Calculated properties

ωB97M-V//ωB97X-D3(BJ) gives the reaction ZrHCl2(g) + e⁻ → ZrHCl⁺(g) + Cl(g) + 2e⁻ (remark: not checked against measurements) a minimum energy thermochemically required for the reaction at 0 K of 12.36 eV.
ωB97M-V//r2SCAN+rVV10 predicts that the reaction Ge-H* + SiHCl3 → Ge-Cl* + SiH2Cl2 on Si0.5Ge0.5(100)-(2×1):H (1 H per dimer atom) (slab cell with a surface area of 1.22 nm²) (remark: r2SCAN+rVV10 missed its lab check on barriers; one random arrangement of the alloy) has an activation barrier from the adsorbed state of 1.57 eV and an ETS − E(separated reactants) of 1.17 eV.
HSE06 predicts that W(Si) in 4H-carborundum (4H polytype, charge -1, spin 3/2, on the hexagonal site of Si, about C3v symmetry, nucleus: Si with 4 C at 1.85 to 1.90 Å, 3.11 Å from the atom with the most spin, mean of 6 alike) (remark: the isotropic part lacks core polarization) has a ²⁹Si Fermi contact term of -17.1 MHz and a ²⁹Si anisotropic hyperfine parameter b (with A∥ = a + 2b) of -0.90 MHz.
harmonic transition-state theory on optB88-vdW//rev-vdW-DF2 predicts that the reaction Ti(CH3)2Cp2* → Ti(CH2)(CH3)Cp2* + H* on Al-terminated Al3Ti(110) (remark: the same calculation in rev-vdW-DF2 missed its lab check on barriers; it probably has a faster way to split) has a log₁₀ of the forward rate constant kf (s⁻¹) at 200 °C of 1.6, a log₁₀ of the forward rate constant kf (s⁻¹) at 300 °C of 3.5, a log₁₀ of the forward rate constant kf (s⁻¹) at 400 °C of 4.9, a log10 of the reverse rate coefficient in s⁻¹ per surface site at 300 °C, for unit coverages of the reacting species of 1.9 and a log10 of the reactive sticking coefficient at 300 °C of -7.8.
r2SCAN+rVV10 predicts that initially bare β-Si3N4(10-10), after adsorbing 0.8 HCl per nm² (1.32 nm² cell) (remark: a rebuilt layer, which a real surface needn't reach) has a shift of the vacuum level from the unmodified surface, relative to the potential deep in the slab of -0.15 eV.
HSE06 ΔSCF on r2SCAN+rVV10 geometries gives a C atom (bonded to 3 H and Al; C-Al 1.96 Å) of intact adsorbed AlMe2Cl on (101) face of alpha-cristobalite SiO2 carrying 4.9 hydroxyls per square nanometre as single silanols (0.61 nm⁻² coverage) (remark: not checked against measurements) a ΔBE(C 1s) vs. C bonded to 3 H and Al in AlMe2Cl(g) of -0.91 eV.
RPBE + harmonic transition-state theory on rescaled rev-vdW-DF2 geometries and vibrations predicts that N migration toward the interior of IrAl at its Al/Ir-terminated (110) facet (starting at the energetically preferred surface site and ending at the preferred site in the first 2.15 Å below the surface, 2.0 N atoms/nm²) (remark: not checked against measurements) has a rate constant at 200 °C expressed as log₁₀(k/s⁻¹) of -10.6, a rate constant at 300 °C expressed as log₁₀(k/s⁻¹) of -6.5 and a rate constant at 400 °C expressed as log₁₀(k/s⁻¹) of -3.7.
rev-vdW-DF2 predicts that CH3NN adsorbed on Pt(111) (remark: this method missed its lab check) has a ΔE_form with CH4, NH3 and H2 gases as the energy reference of 2.28 eV.